formula; case; method; remark; transition level above valence band of Si (+1/0) [eV]; transition level above valence band of Si (0/-1) [eV]
SiO2 on Si(001) under 1.5% biaxial tension; Si dangling bond (backed by three Si, a model of the Pb1 centre) near the interface, d_int = 1.1 Å (in Si, from interface #1); r²SCAN; "one site in one model; one charge is only metastable; the same calculation in HSE06 failed its lab check"; -0.23; 0.77